Computed values

According to r2SCAN meta-GGA, ZrZnPbAl in No. 47 ((001) biaxial strain, ε = -2.4%) has a V/N of 19.2 A^3/atom.
At the BEEF-vdW level, Fe₇Ni₃ in No. 12 shows an electronic density of states near the Fermi level (within about 0.2 eV) of 0.999 states/eV per atom, an electron spin polarization in an energy window around EF of -36.94 % and a largest local magnetic moment (spin contribution) of 2.460 μ_B.
According to evGW0@r2SCAN, CS₂ in No. 136 has a calculated band-gap energy of 5.83 eV.
According to rSCAN, MgAuP in P63/mmc has an electronic density of states near the Fermi level (within about 0.2 eV) of 0.152 states/eV per atom.
At the rVV10 level, Ir₃Ge in No. 221 shows a V/N of 15.1 A^3/atom.
According to GGA-PBEsol, CoFeBi₂O₈ in No. 65 (at a pressure of 3 GPa) (remark: doubtful: two programs disagree under PBEsol) has a spectral reflectance at 589 nm of 39.50 % and an extinction coefficient k at 589 nm of 2.021.
At the HSE06 hybrid DFT level, PbRuO3 in Pnma (remark: doubtful) shows a V/N of 12.2 A^3/atom.
At the SCAN+rVV10 level, Mn₂IrCo₂PdAl₂ in No. 74 (remark: doubtful: it includes the strain energy of another functional's geometry) shows a ΔHf of -0.63 eV per atom.
According to GGA-PBEsol, W₂IrPtNi₂ in No. 99 has an incompressibility of 290 GPa.
According to PET-OMat-S (machine-learned potential), SrPd2AsP3 in Imm2 (+0.8% biaxial strain in the (010) plane) has a V/N of 20.9 A^3/atom.
According to GGA-PBEsol, thortveitite-type In₂Ge₂O₇ in No. 12 ((100) in-plane biaxial strain of -3.6%, no out-of-plane cell relaxation) has a calculated band-gap energy of 2.34 eV. In the lab, unstrained In2Ge2O7 (C2/m) shows a band gap of 4.43 eV.
According to HSE06 hybrid DFT, KTlI₂ in No. 166 (at a pressure of 8 GPa) has a relative change in volume ΔV/V0 of -27.07 %.
According to HSE06 hybrid DFT, SrSiNbVO₈ in No. 143 (remark: doubtful) has a hole effective mass (harmonic mean over directions) of 1.993 m0.
At the r2SCAN meta-GGA level, Ge₃Si₂C in No. 156 shows a length of lattice vector a of 3.693 Å, a unit cell dimension c of 18.48 Å, a density of 4.351 g/cc, a mean NN distance of 2.189 Å, a shortest Ge–neighbor distance in the first coordination shell of 2.021 Å and a largest Ge–ligand distance in the first coordination shell of 2.458 Å.
At the rVV10 level, C₁₄H₁₂N₂O₄ in No. 2 (at a pressure of 3 GPa) shows a wavenumber of the lowest-lying optical phonon at the Brillouin zone centre (negative if imaginary) of 79.15 1/cm.
At the r2SCAN+rVV10 level, Ni₂Co₄Al₃ in No. 164 shows a ΔHf of -0.21 eV per atom.
According to GGA-PBEsol, MgCd4Se5 in I-4 has an elastic-constant Debye temperature TD of 188.8 K.
According to r2SCAN meta-GGA, PdCu5P in P4/mmm has a density of 8.373 g/cc, a mean NN distance of 2.404 Å, a length of lattice vector a of 3.805 Å, a unit cell dimension c of 6.235 Å and a ⟨d⟩ from the Pd site to its 12 NNs of 2.636 Å.
According to LAK, RuPt₂PdSi₄ in No. 6 has an electronic density of states near the Fermi level (within about 0.2 eV) of 0.232 states/eV per atom.
At the rev-vdW-DF2 level, AgInP₂SeS₅ in No. 1 shows a ΔHf of -0.38 eV per atom.
According to rVV10, C20H13Br2N in P-1 (remark: doubtful: two programs disagree under rVV10) has a hole effective mass (harmonic mean over directions) of 7.804 m0.
According to PET-OMat-S (machine-learned potential), CoRh₃Bi₄S₄ in No. 146 has a V/N of 19.4 A^3/atom.
According to SCAN, ordered LaTa₀.₅Nb₀.₅O₄ in No. 5 ((100) in-plane biaxial strain of +1.6%, no out-of-plane cell relaxation) has an average electron effective mass of 2.53 m0.
According to PET-OMat-S (machine-learned potential), Au₂In in No. 62 has an incompressibility of 68 GPa.